Computed values

formula, case, theory, remark, result
amorphous Al77Si23 oxynitride with 50% N, -, r2SCAN+rVV10, a learned potential made the glass; this method failed its lab check; its conductivities tend to be low, harmonic Allen-Feldman heat conductivity at room temperature 1.46 W/(m K); α(300 K) 0.619 mm²/s
"Fe–B–P–C glass (70 at.% Fe, 6 at.% B, 17 at.% P and 7 at.% C)", -, DFT (r2SCAN), a learned potential made the glass, density d 6.96 g/cc
"amorphous SiC (atomic ratio Si:C = 49:51, 2.469 g/cc)", -, r2SCAN+rVV10, a learned potential made the glass, Young's modulus 219.029 GPa; average bond length d_avg 1.929 Å; formation energy per atom 0.287 eV atom⁻¹; hydrostatic pressure P -12.281 GPa
amorphous silicon magnesium oxide (Mg/(Si+Mg) = 0.47), -, DFT (r2SCAN), a learned potential made the glass, theoretical bandgap with tail states 4.309 eV
amorphous Si3N4, "Ce on Si's site, mean over sites", DFT (r2SCAN), the same calculation in HSE06 failed its lab check in oxides; a learned potential made the glass, ε(0/+) − Ev 0.06 eV; ε(−/0) − Ev 1.80 eV
"W–Mo–Si glass (50 at.% W, 31 at.% Mo and 19 at.% Si)", -, DFT (r2SCAN), a learned potential made the glass, volumetric mass density 13.575 g/cc; CN_avg 12.645; average bond length d_avg 2.834 Å; formation energy per atom 0.172 eV atom⁻¹
"amorphous hafnium aluminum titanium oxide (Al/(Hf+Al+Ti) = 0.37, Ti/(Hf+Al+Ti) = 0.08)", -, r2SCAN+rVV10, a learned potential made the glass, volumetric mass density 7.194 g/cc; Young's modulus 163.467 GPa; mean cation coordination number 5.744; average bond length d_avg 2.006 Å; formation energy per atom -3.524 eV atom⁻¹
amorphous ZrO2, "interstitial O, mean over sites", hybrid DFT (HSE06), this method missed its lab check; a learned potential made the glass; only 1 of 6 sites gave a value, "vertical charge transition level above the VBM, charge -1 to 0 -0.01 eV; vertical transition level (-1 → 0), depth below the conduction band minimum 5.27 eV"
amorphous SnO2, "As on Sn's site, mean over sites", hybrid DFT (HSE06), this method missed its lab check; a learned potential made the glass, "vertical charge transition level above the VBM, charge 0 to +1 0.92 eV; vertical transition level (0 → +1), depth below the conduction band minimum 1.41 eV; vertical charge transition level above the VBM, charge -1 to 0 0.81 eV; vertical transition level (-1 → 0), depth below the conduction band minimum 1.50 eV"
"amorphous Sb–Te–Se (58 at.% Sb, 20 at.% Te and 22 at.% Se)", -, r2SCAN with HSE06's shift, "a learned potential made the glass; this method failed a lab check: Tauc gap, between like materials", theoretical optical band gap Eg from the Tauc plot 0.487 eV
"amorphous SiAlON (33 at.% Si, 2.1 at.% Al, 56.5 at.% O and 8.4 at.% N)", -, r2SCAN+rVV10, a learned potential made the glass, ⟨Z*⟩ of Al 2.66 e; ⟨Z*⟩ of N -1.94 e; ⟨Z*⟩ of O -1.68 e; ⟨Z*⟩ of Si 3.20 e
"amorphous SiMgON (29.6 at.% Si, 7 at.% Mg, 57.7 at.% O and 5.7 at.% N)", -, r2SCAN+rVV10, a learned potential made the glass, density d 2.55 g/cc
"amorphous aluminum magnesium zirconium oxide (Mg/(Al+Mg+Zr) = 0.34, Zr/(Al+Mg+Zr) = 0.06)", -, r2SCAN+rVV10, a learned potential made the glass; this method failed its lab check; its conductivities tend to be low, vibrational thermal conductivity at 600 K in the Allen–Feldman model 1.72 W/(m K)
amorphous Si78Zr22 oxynitride with 18% N, -, r2SCAN with HSE06's shift, a learned potential made the glass, theoretical optical band gap Eg from the Tauc plot 4.448 eV; refractive index (633 nm) 1.704
"amorphous Sb–Te–S (28 at.% Sb, 41 at.% Te and 31 at.% S)", -, r2SCAN with HSE06's shift, a learned potential made the glass, refractive index (1550 nm) 3.957
"amorphous Ge–As–Se (21 at.% Ge, 9 at.% As and 70 at.% Se)", -, r2SCAN+rVV10, a learned potential made the glass, "constant-volume specific heat (harmonic approximation, 500 K) 0.316 kJ/(kg K); constant-volume specific heat (harmonic approximation, 600 K) 0.318 kJ/(kg K)"
"amorphous SiAlZrON (27.5 at.% Si, 8.6 at.% Al, 3.1 at.% Zr, 34 at.% O and 26.7 at.% N)", -, r2SCAN+rVV10, a learned potential made the glass, volumetric mass density 3.107 g/cc; Young's modulus 151.133 GPa; mean cation coordination number 4.167; average bond length d_avg 1.769 Å; formation energy per atom -2.144 eV atom⁻¹
"amorphous zinc indium zirconium oxide (In/(Zn+In+Zr) = 0.31, Zr/(Zn+In+Zr) = 0.3)", -, r2SCAN+rVV10, a learned potential made the glass, electronic dielectric constant 4.37; total static dielectric constant 18.9
amorphous As16Se78Te6, -, r2SCAN+rVV10, a learned potential made the glass; this method failed its lab check; its conductivities tend to be low, vibrational thermal conductivity at 600 K in the Allen–Feldman model 0.135 W/(m K)
amorphous SrTiO (atomic ratio Sr:Ti:O = 20:20:60), "Zr at the Ti position, site-averaged, EF = E_VBM, chemical potentials referenced to ω-Zr and ω-Ti", DFT (r2SCAN), the same calculation in HSE06 failed its lab check; a learned potential made the glass, formation energy for q = +1 -0.50 eV; formation energy for q = 0 -0.32 eV; formation energy for q = -1 3.11 eV
amorphous Ge27As15Se31.3Te26.7, -, r2SCAN+D3, a learned potential made the glass, formation energy per atom -0.040 eV atom⁻¹
"amorphous ZrBaON (34.8 at.% Zr, 3.9 at.% Ba, 36.8 at.% O and 24.5 at.% N)", -, r2SCAN+rVV10, a learned potential made the glass, "κ_min (Cahill-Pohl, 300 K) 0.99 W/(m K); high-temperature minimum thermal conductivity (Cahill model) 1.1 W/(m K); longitudinal elastic wave speed 5.73 km s⁻¹; shear-wave velocity VS 3.02 km s⁻¹"
"amorphous aluminum lanthanum titanium oxide (La/(Al+La+Ti) = 0.16, Ti/(Al+La+Ti) = 0.11)", -, r2SCAN+rVV10, a learned potential made the glass, density d 3.99 g/cc
"amorphous Ge–Te–Se (12 at.% Ge, 49 at.% Te and 39 at.% Se)", -, r2SCAN with HSE06's shift, a learned potential made the glass, refractive index (1550 nm) 3.760